First-principles data

crystal & system & theory & remark & mean ICOHP of the intact back bonds to C before the modification (surface C bonded to 1 Br of the added atoms) [eV] & mean ICOHP of the intact back bonds to C after the modification (surface C bonded to 1 Br of the added atoms) [eV] \\
\hline
diamond(100)-(2×1), with one H on each dimer atom, after replacing 7.9 H per nm² by Br & 1.01 nm² supercell & r2SCAN+rVV10 & from a provisional projection & -10.07 & -10.16 \\